Calculated properties

formula	symmetry	system	method	remark	result
NbSbF10	No. 2	hole transport	HSE06+SOC	The holes are so heavy that they may hop rather than move in bands, which the calculation assumes	S at carrier concentration 1e+18 cm⁻³ and T = 900 K 889 μV/K; S at carrier concentration 1e+19 cm⁻³ and T = 900 K 691 μV/K; S at carrier concentration 1e+20 cm⁻³ and T = 900 K 492 μV/K; S at carrier concentration 1e+21 cm⁻³ and T = 900 K 296 μV/K
uranyl metaborate	No. 15	hole transport	r2SCAN+SOC	The holes are so heavy that they may hop rather than move in bands, which the calculation assumes	S at carrier concentration 1e+18 cm⁻³ and T = 900 K 819 μV/K; S at carrier concentration 1e+19 cm⁻³ and T = 900 K 621 μV/K; S at carrier concentration 1e+20 cm⁻³ and T = 900 K 422 μV/K; S at carrier concentration 1e+21 cm⁻³ and T = 900 K 225 μV/K
TlC6OF5	No. 2	hole transport	HSE06+SOC	The holes are so heavy that they may hop rather than move in bands, which the calculation assumes	S at carrier concentration 1e+18 cm⁻³ and T = 900 K 760 μV/K; S at carrier concentration 1e+19 cm⁻³ and T = 900 K 562 μV/K; S at carrier concentration 1e+20 cm⁻³ and T = 900 K 363 μV/K; S at carrier concentration 1e+21 cm⁻³ and T = 900 K 164 μV/K
(NH4)2SrFe(CN)6	No. 14	n-type conduction	r2SCAN+SOC	The electrons are so heavy that they may hop rather than move in bands, which the calculation assumes	S at carrier concentration 1e+18 cm⁻³ and T = 900 K -792 μV/K; S at carrier concentration 1e+19 cm⁻³ and T = 900 K -593 μV/K; S at carrier concentration 1e+20 cm⁻³ and T = 900 K -394 μV/K; S at carrier concentration 1e+21 cm⁻³ and T = 900 K -194 μV/K
InZnBiS4	No. 74	n-type conduction	r2SCAN+SOC	The undoped crystal's own electrons and holes change the coefficient by 10 μV/K or more up to 10¹⁸ per cm³ at 900 K, and the second set's often at heavier doping and lower temperature too. Those values hang on the gap, and on giving electrons and holes the same relaxation time. r2SCAN usually makes a gap too narrow. HSE06 gives these bands a gap of 1.20 eV	S at carrier concentration 1e+18 cm⁻³ and T = 900 K -372 μV/K; S at carrier concentration 1e+19 cm⁻³ and T = 900 K -277 μV/K; S at carrier concentration 1e+20 cm⁻³ and T = 900 K -129 μV/K
ordered AgGaTe0.5Se1.5	No. 5	n-type conduction	r2SCAN+SOC	-	S at carrier concentration 1e+18 cm⁻³ and T = 900 K -346 μV/K; S at carrier concentration 1e+19 cm⁻³ and T = 900 K -174 μV/K; S at carrier concentration 1e+20 cm⁻³ and T = 900 K -64 μV/K
Rb2PbSe2O8	No. 166	hole transport	r2SCAN+SOC	-	S at carrier concentration 1e+18 cm⁻³ and T = 900 K 789 μV/K; S at carrier concentration 1e+19 cm⁻³ and T = 900 K 591 μV/K; S at carrier concentration 1e+20 cm⁻³ and T = 900 K 392 μV/K; S at carrier concentration 1e+21 cm⁻³ and T = 900 K 189 μV/K
molybdenum trioxide	No. 7	n-type conduction	HSE06+SOC	-	S at carrier concentration 1e+18 cm⁻³ and T = 900 K -807 μV/K; S at carrier concentration 1e+19 cm⁻³ and T = 900 K -609 μV/K; S at carrier concentration 1e+20 cm⁻³ and T = 900 K -411 μV/K; S at carrier concentration 1e+21 cm⁻³ and T = 900 K -217 μV/K
Bi2ErO4Br	No. 123	hole transport	r2SCAN+SOC	-	S at carrier concentration 1e+18 cm⁻³ and T = 900 K 747 μV/K; S at carrier concentration 1e+19 cm⁻³ and T = 900 K 549 μV/K; S at carrier concentration 1e+20 cm⁻³ and T = 900 K 352 μV/K; S at carrier concentration 1e+21 cm⁻³ and T = 900 K 170 μV/K
ordered In1.75Ga0.25O3	No. 15	hole transport	r2SCAN+SOC	The holes are so heavy that they may hop rather than move in bands, which the calculation assumes	S at carrier concentration 1e+18 cm⁻³ and T = 900 K 876 μV/K; S at carrier concentration 1e+19 cm⁻³ and T = 900 K 680 μV/K; S at carrier concentration 1e+20 cm⁻³ and T = 900 K 482 μV/K; S at carrier concentration 1e+21 cm⁻³ and T = 900 K 284 μV/K
beta-BaHfP2O8	-	n-type conduction	r2SCAN+SOC	-	S at carrier concentration 1e+18 cm⁻³ and T = 900 K -620 μV/K; S at carrier concentration 1e+19 cm⁻³ and T = 900 K -422 μV/K; S at carrier concentration 1e+20 cm⁻³ and T = 900 K -230 μV/K; S at carrier concentration 1e+21 cm⁻³ and T = 900 K -73 μV/K
SrP3	No. 12	n-type conduction	HSE06+SOC	-	S at carrier concentration 1e+18 cm⁻³ and T = 900 K -64 μV/K; S at carrier concentration 1e+19 cm⁻³ and T = 900 K -208 μV/K; S at carrier concentration 1e+20 cm⁻³ and T = 900 K -144 μV/K
InGaSnO5	P2/m	electrons	HSE06+SOC	-	S at carrier concentration 1e+18 cm⁻³ and T = 900 K -466 μV/K; S at carrier concentration 1e+19 cm⁻³ and T = 900 K -272 μV/K; S at carrier concentration 1e+20 cm⁻³ and T = 900 K -106 μV/K
spinel cadmium thioaluminate	-	n-type conduction	HSE06+SOC	-	S at carrier concentration 1e+18 cm⁻³ and T = 900 K -637 μV/K; S at carrier concentration 1e+19 cm⁻³ and T = 900 K -440 μV/K; S at carrier concentration 1e+20 cm⁻³ and T = 900 K -249 μV/K; S at carrier concentration 1e+21 cm⁻³ and T = 900 K -97 μV/K
ZrLa2S5	No. 62	hole transport	HSE06+SOC	-	S at carrier concentration 1e+18 cm⁻³ and T = 900 K 612 μV/K; S at carrier concentration 1e+19 cm⁻³ and T = 900 K 416 μV/K; S at carrier concentration 1e+20 cm⁻³ and T = 900 K 233 μV/K; S at carrier concentration 1e+21 cm⁻³ and T = 900 K 101 μV/K
zinc disulfate	No. 2	n-type conduction	r2SCAN+SOC	-	S at carrier concentration 1e+18 cm⁻³ and T = 900 K -562 μV/K; S at carrier concentration 1e+19 cm⁻³ and T = 900 K -365 μV/K; S at carrier concentration 1e+20 cm⁻³ and T = 900 K -179 μV/K
CaBa2O3	No. 164	hole transport	HSE06+SOC	-	S at carrier concentration 1e+18 cm⁻³ and T = 900 K 876 μV/K; S at carrier concentration 1e+19 cm⁻³ and T = 900 K 677 μV/K; S at carrier concentration 1e+20 cm⁻³ and T = 900 K 479 μV/K; S at carrier concentration 1e+21 cm⁻³ and T = 900 K 283 μV/K
black phosphorus (P)	-	n-type conduction	r2SCAN+SOC	The undoped crystal's own electrons and holes change the coefficient by 10 μV/K or more up to 10¹⁹ per cm³ at 300 K, up to 10¹⁹ at 600 K and up to 10²⁰ at 900 K, and the second set's often at heavier doping and lower temperature too. Those values hang on the gap, and on giving electrons and holes the same relaxation time. r2SCAN can close a real gap. HSE06 gives these bands a gap of 0.41 eV	S at carrier concentration 1e+18 cm⁻³ and T = 900 K -40 μV/K; S at carrier concentration 1e+19 cm⁻³ and T = 900 K -75 μV/K; S at carrier concentration 1e+20 cm⁻³ and T = 900 K -189 μV/K; S at carrier concentration 1e+21 cm⁻³ and T = 900 K -110 μV/K
monazite lanthanum phosphate	-	hole transport	r2SCAN+SOC	-	S at carrier concentration 1e+18 cm⁻³ and T = 900 K 808 μV/K; S at carrier concentration 1e+19 cm⁻³ and T = 900 K 610 μV/K; S at carrier concentration 1e+20 cm⁻³ and T = 900 K 412 μV/K; S at carrier concentration 1e+21 cm⁻³ and T = 900 K 217 μV/K
Ta2BiO6F	No. 74	hole transport	r2SCAN+SOC	-	S at carrier concentration 1e+18 cm⁻³ and T = 900 K 857 μV/K; S at carrier concentration 1e+19 cm⁻³ and T = 900 K 659 μV/K; S at carrier concentration 1e+20 cm⁻³ and T = 900 K 461 μV/K; S at carrier concentration 1e+21 cm⁻³ and T = 900 K 262 μV/K
GaBiSrO4	No. 63	hole transport	r2SCAN+SOC	-	S at carrier concentration 1e+18 cm⁻³ and T = 900 K 782 μV/K; S at carrier concentration 1e+19 cm⁻³ and T = 900 K 583 μV/K; S at carrier concentration 1e+20 cm⁻³ and T = 900 K 385 μV/K; S at carrier concentration 1e+21 cm⁻³ and T = 900 K 189 μV/K
Ta2ThO7	No. 12	hole transport	HSE06+SOC	-	S at carrier concentration 1e+18 cm⁻³ and T = 900 K 749 μV/K; S at carrier concentration 1e+19 cm⁻³ and T = 900 K 550 μV/K; S at carrier concentration 1e+20 cm⁻³ and T = 900 K 352 μV/K; S at carrier concentration 1e+21 cm⁻³ and T = 900 K 158 μV/K
BaSrGa4O8	Imm2	holes	r2SCAN+SOC	The holes are so heavy that they may hop rather than move in bands, which the calculation assumes	S at carrier concentration 1e+18 cm⁻³ and T = 900 K 889 μV/K; S at carrier concentration 1e+19 cm⁻³ and T = 900 K 691 μV/K; S at carrier concentration 1e+20 cm⁻³ and T = 900 K 493 μV/K; S at carrier concentration 1e+21 cm⁻³ and T = 900 K 296 μV/K
Mg2TeO5	No. 15	hole transport	r2SCAN+SOC	-	S at carrier concentration 1e+18 cm⁻³ and T = 900 K 830 μV/K; S at carrier concentration 1e+19 cm⁻³ and T = 900 K 631 μV/K; S at carrier concentration 1e+20 cm⁻³ and T = 900 K 433 μV/K; S at carrier concentration 1e+21 cm⁻³ and T = 900 K 238 μV/K